Computed values

- cubic BAs (F-43m), +3.38% shear strain between [001] and [110]: PBEsol strain energy Es 7.231 meV per atom, stress in shear 5.027 GPa
- Li4Br3Cl (No. 221), +3.38% shear strain between [001] and [110]: PET-OMat-S+D3(BJ) (machine-learned potential) strain energy Es 1.488 meV per atom, stress in shear 0.770 GPa